Calculated properties

crystal & system & functional & remark & ionization energy [eV] \\
\hline
HfSnS2Se2 & atomically thin sheet, uniaxial strain εyy = -2%, y in-plane and ⊥ shortest lattice vector & r2SCAN & doubtful & 6.28 \\
AgBP2S6 & atomically thin sheet, biaxial strain ε∥ = -1.5% & PBEsol & - & 5.67 \\
MoO3 & sheet, +1.6% biaxial strain in its plane & HSE06 & - & 9.69 \\
WSSe & sheet & HSE06 & doubtful & 5.46 \\
ordered Ge0.75Sn0.25O & atomically thin sheet & SCAN & doubtful & 5.63 \\
ordered AlTe0.5Se0.5 & atomically thin sheet, cell parameters taken from Ga2TeSe & PBEsol & doubtful & 5.46 \\
ordered AlTe0.25Se0.5S0.25 & atomically thin sheet & PBE+D3(BJ) & doubtful & 5.33 \\
Bi2OSe2 & atomically thin sheet, cell parameters taken from Bi2OS2 & HSE06@PBE & - & 5.67 \\